First-principles data

compound & case & functional & remark & solute-induced increase in specific grain boundary resistance [fΩ m²] & resistance-area product [fΩ m²] & mean electron reflectance [%] & specific Landauer conductance (per unit area) [×10¹⁵ S/m²] \\
\hline
S-doped Σ9 (114)[1$\bar{1}$0] symmetric tilt grain boundary in bcc W & solute in interstitial positions, 2.35 per nm² of boundary area & LAK + Landauer transport & the same calculation in r2SCAN missed its lab check on pure metals' clean boundaries; may not be converged & 0.31 & 1.85 & 58.6 & 0.3168 \\